Calculated properties

When interstitial Cu (Cu(i)) in zinc-blende GaAs (space group No. 216) (charge state +1) is calculated with r2SCAN, the Cu-As bond length (3 nearest As atoms) is 2.41 angstrom and the Cu-Ga bond length (3 nearest Ga atoms) is 2.52 angstrom.

When Cu on B's site in cubic BAs (space group F-43m) (charge -2) is calculated with HSE06, the Cu-As bond length (4 nearest As atoms) is 2.20 angstrom and the Cu–As bond-stretching force constant (4 nearest As neighbours) is 10.3 eV/Å².